Computed values

| Crystal | Space group | System | Functional | Remark | Result |
|---|---|---|---|---|---|
| VPt2SSe5 | Cm, #8 | 2D slab, 1-layer | LDA | doubtful | EA 5.0 eV |
| A15 V3Ge | - | Cr(Ge) defect, x_Cr = 12.5% | HSE06 | - | electronic density of states near the Fermi level (within about 0.4 eV) 0.788 states/eV per atom |
| Na3Ba3AsSb2 | P-62m, #189 | - | PBEsol | - | stiffness matrix element C13 19.46 GPa; stiffness matrix element C33 59.06 GPa; stiffness matrix element C44 24.39 GPa; polycrystalline Poisson's ratio ν (Hill average) 0.230; speed of sound (longitudinal, polycrystalline) 3.546 km/s; transverse elastic wave velocity in the polycrystal 2.100 km/s |
| ordered Cs0.5Rb0.5H | Cmmm, #65 | V(Rb)^{0} defect, referenced to the elemental phases, 32 atoms per supercell, biaxial ε∥ = +1.2% in (110) | PET-OMat-S+D3(BJ) (machine-learned potential) | doubtful | formation enthalpy 1.4 eV |